Computed values

Ti on the Sb site (TiSb) (site 2 of 3) in GeBiSb₃Se₇ in P3m1 (1 in every 12 substituted) was studied in rVV10, where its substitution energy equals -1.54 eV.
Within PBEsol, the (11-20) facet of SnSi₅ (tin silicide) in P3m1 (7.9 Å thick hydrogen-passivated film) is found to have an electron affinity of 3.58 eV.
P on the Si site (PSi) (site 1 of 15) in ordered Ge₀.₀₆₂₅Si₀.₉₃₇₅ in P3m1 (1 in every 45 substituted) was studied in HSE06 (remark: doubtful), where its net spin moment of the cell equals 0.500 μB and its largest spin moment on one atom equals 0.015 μB.
Within HSE06, the (11-20) facet of SnGeSeTe in R3m (19.1 Å thick film) is found to have an electron affinity of 4.08 eV.